First-principles data

At the DFT-HSE06 level, a C_O-Ta_Hf pair in baddeleyite-type HfO2 (charge +2, spin 1/2, on the O site with 3 Hf at a mean 2.08 Å, about C1 symmetry, nucleus: Ta with 6 O at 1.98 to 2.19 Å and 1 C at 2.05 Å, part of the defect, 2.05 Å from the atom with the most spin) shows a net unpaired spin inside the atomic Voronoi polyhedron of 0.047 electrons, a PAW-sphere s spin population of the atom of 0.007 electrons, a p-orbital spin population in the atom's PAW sphere of 0.001 electrons, a d-orbital spin population in the atom's PAW sphere of 0.040 electrons and a Nf↑ − Nf↓ in the atom's PAW sphere of 0.005 electrons.
At the r2SCAN on HSE06 geometries level, the Re_Si defect in 4H-CSi (4H polytype, charge +2, spin 1/2, on the quasi-cubic site of Si, about C1 symmetry, nucleus: Si with 4 C at 1.86 to 1.92 Å, 3.11 Å from the atom with the most spin, mean of 3 alike) shows a net unpaired spin inside the atomic Voronoi polyhedron of 0.024 electrons.
At the PBEsol on HSE06 geometries level, a Si_Hf-Ta_Hf pair in ordered Hf0.5Zr0.5O2 (space group Pc, #7) (polar orthorhombic phase, Hf and Zr in alternate (001) planes, charge 0, spin 1/2, about C1 symmetry, nucleus: Si with 4 O at 1.64 to 1.69 Å, part of the defect, 4.16 Å from the atom with the most spin) (remark: this charge is never the stable one) shows a net unpaired spin inside the atomic Voronoi polyhedron of 0.000 electrons.
At the PBEsol on HSE06 geometries level, a Te_Si-Te_Si pair in Si (charge +1, spin 1/2, about C3v symmetry, nucleus: Te with 3 Si at 2.57 Å, part of the defect, 4.18 Å from the atom with the most spin) (remark: probably depends on the cell's size) shows a net unpaired spin inside the atomic Voronoi polyhedron of 0.015 electrons.
According to r2SCAN on HSE06 geometries, Al on Zr's site next to Cl on O's site in monoclinic ZrO2 (space group P21/c) (charge -1, spin 1/2, on the O site with 3 Zr at a mean 2.09 Å, about C1 symmetry, nucleus: Zr with 6 O at 2.11 to 2.29 Å and 1 Cl at 2.52 Å, with the most spin) has a net unpaired spin inside the atomic Voronoi polyhedron of 0.317 electrons.